DFT results

## Y3RhIr2In3 (P-62m)
r2SCAN meta-GGA results
volume: 21.1 Å³ per atom